| Formula | Space group | Theory | Calculated largest spacing between adjacent energy levels near the Fermi level [eV] | Calculated ε(lowest unoccupied) − ε(highest occupied) [eV] | experiment |
|---|---|---|---|---|---|
| tetragonal YLF | I4₁/a | evGW0@PBEsol | 11.94 | 11.94 | band gap = 10.5 eV |
| ScTl2BiSe4 | P2/m | hybrid DFT (HSE06) | 0.838 | 0.838 | - |